DFT results

| Compound | Symmetry | System | Method | Remark | log10 of the vacancy-to-host-atom ratio at which half of the argon is trapped at 100 °C | log10 of the vacancy-to-host-atom ratio at which half of the argon is trapped at 400 °C | log10 of the vacancy-to-host-atom ratio at which half of the argon is trapped at 800 °C |
|---|---|---|---|---|---|---|---|
| iridium (Ir) | Fm-3m | Ar–vacancy complex | PBEsol on rescaled r²SCAN geometries | not checked against measurements; the small cell strains the interstitial, raising its energy | -123.7 | -68.9 | -43.5 |
| palladium (Pd) | Fm-3m | Ar–vacancy complex | RPBE on rescaled r²SCAN geometries | not checked against measurements; run without spin, though r2SCAN would give the crystal moments; the small cell strains the interstitial, raising its energy | -58.9 | -32.1 | -19.6 |